DFT results

With r2SCAN, we obtain for C$_{4}$Hf$_{3}$Nb(11-20) in R-3m, no. 166 (6.5 Å film) (remark: doubtful: it includes the strain energy of another functional's geometry) a surface formation energy of 3.58 J/m^2.

Calculations on the (11-20) surface of NaBiSe2 in R3m (9.8 Å film) with PBEsol yield a surface formation energy of 0.06 J/m^2.